Simulation summary

- SiH2F adsorbed on Si-terminated C49-TiSi2(021) (axes a < c < b): r²SCAN+rVV10//rev-vdW-DF2 (remark: the same calculation in rev-vdW-DF2 missed its lab check) formation energy relative to HF(g), SiH4(g) and H2(g) -2.13 eV
- amorphous indium-zinc oxide (5:1 In:Zn), O atom (bonded to 4 In at 2.09 to 2.36 Å), pristine structure from quench run 1: r²SCAN with semicore states (remark: such values missed their lab check; a learned potential made the glass) nuclear quadrupole coupling constant C_Q of ¹⁷O 2.19 MHz
- GeSi3 [P-4m2], Ca on Si's site, an ordered alloy, on the 2g site with 2 Si + 2 Ge neighbours at a mean 2.38 Å: G0W0 from r²SCAN + r²SCAN relaxation energies (remark: a charge may not be stable; not converged with the cell's size; not checked against measurements) transition level ε(-/2-) measured from the VBM 0.92 eV
- isolated neutral Re–Bi diatomic system, lowest electronic state located, positive if the negative end points away from Bi: scalar-relativistic r²SCAN μ(R = 0.45 Å) -1.20 D, μ(R = 0.5 Å) -0.05 D, μ(R = 0.6 Å) 2.37 D, μ(R = 0.7 Å) 2.78 D, μ(R = 0.8 Å) 2.78 D, μ(R = 0.9 Å) 2.37 D